First-principles data

A neutral missing Ca atom in CaFeSbO5 (C2/c, no. 15) (32 atoms/cell) was studied in Hartree-Fock, where its total magnetic moment per cell equals 0.000 Bohr magnetons and its largest atomic spin magnetic moment equals 4.379 Bohr magnetons.

A neutral missing Ag atom (14-fold site) in Mg4Ag3Ge (R-3m, no. 166) (32-atom host supercell, chemical potentials taken from the elemental phases) was studied in DFT (LDA) (remark: doubtful: it includes the strain energy of another functional's geometry), where its ΔEf equals 0.74 eV.

Within r2SCAN+D3(BJ), a SrAlSiH(11-20) slab (P3m1, no. 156) (film thickness 8.4 Å) is found to have an ionization potential of 4.15 eV.

Within rVV10, a freestanding sheet of NbSn2S4Se2 (C2/m, no. 12) (2L) is found to have a cleavage energy of 0.36 J m-2.

A neutral missing Sr atom in SrHfO3 (R-3, no. 148) (30 atoms/cell) was studied in DFT (r2SCAN), where its mean radial displacement of the defect's first coordination shell (positive outward) equals 0.189 angstrom and its displacement d_max of the most displaced host atom equals 0.292 angstrom.

An O substitutional on N in TiMoN2 (P-3m1, no. 164) (site fraction 1/18) was studied in DFT (r2SCAN), where its lattice constant a equals 2.860 angstrom, its cell parameter along the c axis equals 5.558 angstrom, its mean dopant-site bond length (CN = 6) equals 2.204 angstrom and its relative change in volume per atom equals 0.071 %.

Within DFT (PBEsol), a TaPtNiCu(1 0 0) slab (I-4m2, no. 119) (film thickness 5.7 Å) is found to have a work function of 4.86 eV.

Within DFT (r2SCAN), HfAgGe2 (P4/nmm) is found to have a lattice constant a of 3.842 angstrom, a cell parameter along the c axis of 9.613 angstrom, a mass density of 10.10 g/cm^3, a ⟨dNN⟩ of 2.748 angstrom and a mean nearest-neighbour (NN) distance of hafnium for a coordination number of 12 of 2.988 angstrom.